Simulation summary

the second intermediate in the aqueous cleavage of the Si-Si bond of Si(OH)3-Si(GeH3)3 (a cluster model of SiGe) by OH⁻, 3 further explicit waters, etchant at 1 mol/L, associative path; at this point: with the bond broken and a new group on the center
functional: B3LYP-D4/C-PCM
r(Si–Si_leaving): 4.028 angstrom